- Ni9Ge2S2 (I-4m2): r2SCAN Ni 3d electron count per atom (filled states) 8.9, occupied Ni 3d band center relative to the Fermi level -2.15 eV, Ge 4s electron count per atom (filled states) 1.5, occupied Ge 4s band center relative to the Fermi level -10.10 eV, Ge 4p electron count per atom (filled states) 3.1, occupied Ge 4p band center relative to the Fermi level -5.06 eV
- La4Sb2Te (I-42d): r2SCAN+rVV10 Sb 5p electron count per atom (filled states) 3.6, occupied Sb 5p band center relative to the Fermi level -2.52 eV, Te 5s electron count per atom (filled states) 1.6, occupied Te 5s band center relative to the Fermi level -12.02 eV, Te 5p electron count per atom (filled states) 4.3, occupied Te 5p band center relative to the Fermi level -3.91 eV
- TlPF₆ (R3̄, no. 148): r2SCAN Tl 6s electron count per atom (filled states) 2.0, barycentre of the filled part of the Tl 6s band referenced to the valence band edge E_v -0.66 eV, Tl 6p electron count per atom (filled states) 0.3, barycentre of the filled part of the Tl 6p band referenced to the valence band edge E_v -3.64 eV, P 3p electron count per atom (filled states) 0.8, barycentre of the filled part of the P 3p band referenced to the valence band edge E_v -6.16 eV
- Au₆RhHf₂ (C2/m, no. 12): r2SCAN Hf 5d electron count per atom (filled states) 3.0, occupied Hf 5d band center relative to the Fermi level -3.56 eV, Rh 4d electron count per atom (filled states) 8.5, occupied Rh 4d band center relative to the Fermi level -2.85 eV, Au 5d electron count per atom (filled states) 9.6, occupied Au 5d band center relative to the Fermi level -5.11 eV
- WV₁₄Hf (Cmmm, no. 65): r2SCAN Hf 5d electron count per atom (filled states) 3.4, occupied Hf 5d band center relative to the Fermi level -2.07 eV, V 3d electron count per atom (filled states) 4.0, occupied V 3d band center relative to the Fermi level -1.49 eV, W 5d electron count per atom (filled states) 5.2, occupied W 5d band center relative to the Fermi level -2.20 eV
- AlZnIr₂Co₂Hf₂ (P4̄m2, no. 115): r2SCAN Hf 5d electron count per atom (filled states) 3.2, occupied Hf 5d band center relative to the Fermi level -2.99 eV, Co 3d electron count per atom (filled states) 7.9, occupied Co 3d band center relative to the Fermi level -1.85 eV, Ir 5d electron count per atom (filled states) 8.1, occupied Ir 5d band center relative to the Fermi level -3.13 eV
- ordered RuSe₀.₅S₁.₅ (P2₁, no. 4): r2SCAN Ru 4d electron count per atom (filled states) 7.1, barycentre of the filled part of the Ru 4d band referenced to the valence band edge E_v -1.71 eV, Se 4p electron count per atom (filled states) 4.1, barycentre of the filled part of the Se 4p band referenced to the valence band edge E_v -4.07 eV, S 3p electron count per atom (filled states) 4.2, barycentre of the filled part of the S 3p band referenced to the valence band edge E_v -4.34 eV
- SnGaInZn (F4̄3m, no. 216): r2SCAN Ga 4s electron count per atom (filled states) 1.4, occupied Ga 4s band center relative to the Fermi level -5.19 eV, Ga 4p electron count per atom (filled states) 1.9, occupied Ga 4p band center relative to the Fermi level -4.18 eV, Sn 5s electron count per atom (filled states) 1.6, occupied Sn 5s band center relative to the Fermi level -6.58 eV
- Sn₃Ag₂YSe₆ (C2/m, no. 12): r2SCAN+rVV10 Ag 4d electron count per atom (filled states) 9.8, occupied Ag 4d band center relative to the Fermi level -3.84 eV, Y 4d electron count per atom (filled states) 1.8, Sn 5s electron count per atom (filled states) 1.8, occupied Sn 5s band center relative to the Fermi level -5.94 eV, Sn 5p electron count per atom (filled states) 1.7
- FeK₂P₂S₆ (P2₁/c, no. 14): r2SCAN K 3p electron count per atom (filled states) 6.0, barycentre of the filled part of the K 3p band referenced to the valence band edge E_v -13.88 eV, Fe 3d electron count per atom (filled states) 6.3, barycentre of the filled part of the Fe 3d band referenced to the valence band edge E_v -2.90 eV, P 3p electron count per atom (filled states) 2.9, S 3p electron count per atom (filled states) 4.7
- NaTi2O2(AsO4) (C2/c): r2SCAN O 2p electron count per atom (filled states) 4.9, barycentre of the filled part of the O 2p band referenced to the valence band edge E_v -2.87 eV
- Zn₉Ag₂Pd (P1̄, no. 2): r2SCAN Pd 4d electron count per atom (filled states) 9.6, occupied Pd 4d band center relative to the Fermi level -3.34 eV, Ag 4d electron count per atom (filled states) 9.8, occupied Ag 4d band center relative to the Fermi level -5.60 eV, Zn 3d electron count per atom (filled states) 10, occupied Zn 3d band center relative to the Fermi level -7.83 eV
- Rb5LaMo4O16 (P2/m): r2SCAN Mo 4d electron count per atom (filled states) 3.4, barycentre of the filled part of the Mo 4d band referenced to the valence band edge E_v -3.31 eV, O 2p electron count per atom (filled states) 4.8, barycentre of the filled part of the O 2p band referenced to the valence band edge E_v -1.64 eV
- ZrGa2 (Cmmm): r2SCAN Zr 4d electron count per atom (filled states) 3.2, occupied Zr 4d band center relative to the Fermi level -2.19 eV, Ga 4s electron count per atom (filled states) 1.1, occupied Ga 4s band center relative to the Fermi level -6.50 eV, Ga 4p electron count per atom (filled states) 2.1, occupied Ga 4p band center relative to the Fermi level -3.30 eV
- SnCuTm (P6₃/mmc, no. 194): r2SCAN Sn 5p electron count per atom (filled states) 3.4, occupied Sn 5p band center relative to the Fermi level -2.77 eV
- Ni₆Ce₆P₁₇ (I4̄3m, no. 217): r2SCAN Ce 5d electron count per atom (filled states) 2.1, occupied Ce 5d band center relative to the Fermi level -3.29 eV, Ce 4f electron count per atom (filled states) 1.2, occupied Ce 4f band center relative to the Fermi level -0.31 eV, Ni 3d electron count per atom (filled states) 8.8, occupied Ni 3d band center relative to the Fermi level -2.47 eV
- Co₃YC (Pm3̄m, no. 221): r2SCAN Y 4d electron count per atom (filled states) 2.3, occupied Y 4d band center relative to the Fermi level -2.55 eV, Co 3d electron count per atom (filled states) 7.7, occupied Co 3d band center relative to the Fermi level -2.10 eV, C 2p electron count per atom (filled states) 3.6, occupied C 2p band center relative to the Fermi level -4.80 eV
- Zn₄Mg₄Ca₃ (Immm, no. 71): r2SCAN Zn 3d electron count per atom (filled states) 10, occupied Zn 3d band center relative to the Fermi level -7.37 eV
- InAu₃Ba₃ (C2/m, no. 12): r2SCAN Ba 5p electron count per atom (filled states) 6.0, occupied Ba 5p band center relative to the Fermi level -14.26 eV, Au 5d electron count per atom (filled states) 9.8, occupied Au 5d band center relative to the Fermi level -4.57 eV, In 5s electron count per atom (filled states) 1.6, occupied In 5s band center relative to the Fermi level -5.16 eV
- Al₂MnTi₈ (Immm, no. 71): r2SCAN Ti 3d electron count per atom (filled states) 2.9, occupied Ti 3d band center relative to the Fermi level -1.35 eV, Mn 3d electron count per atom (filled states) 6.0, occupied Mn 3d band center relative to the Fermi level -1.84 eV, Al 3p electron count per atom (filled states) 2.7, occupied Al 3p band center relative to the Fermi level -2.26 eV
- TiCd (P4/nmm): r2SCAN Ti 3d electron count per atom (filled states) 3.0, occupied Ti 3d band center relative to the Fermi level -1.20 eV, Cd 4d electron count per atom (filled states) 10, occupied Cd 4d band center relative to the Fermi level -9.30 eV
- Pa₂N₃H (C2/m, no. 12): r2SCAN H 1s electron count per atom (filled states) 1.1, barycentre of the filled part of the H 1s band referenced to the valence band edge E_v -3.22 eV
- Pu3Pd4 (R-3): r2SCAN Pu 6d electron count per atom (filled states) 2.2, occupied Pu 6d band center relative to the Fermi level -2.64 eV, Pu 5f electron count per atom (filled states) 5.3, occupied Pu 5f band center relative to the Fermi level -1.10 eV, Pd 4d electron count per atom (filled states) 9.2, occupied Pd 4d band center relative to the Fermi level -3.36 eV
- SrMgI4 (P2/m): r2SCAN+rVV10 I 5p electron count per atom (filled states) 5.7, barycentre of the filled part of the I 5p band referenced to the valence band edge E_v -1.38 eV